Computed values

We ran r²SCAN+D3(BJ) on RbHg4Bi3 [P4/mmm] (remark: doubtful) and found that its density of electronic states g(E) within roughly 0.2 eV on either side of the Fermi level is 0.402 states/eV per atom. We ran r2SCAN on ScB3N4 [Amm2] (Imm2 order) and found that its mean atomic volume is 8 Å³ per atom.